Simulation summary

formula & space group & theory & bulk elastic modulus [GPa] \\
\hline
La2Ti3O9 & Pmmm & r2SCAN & 198 \\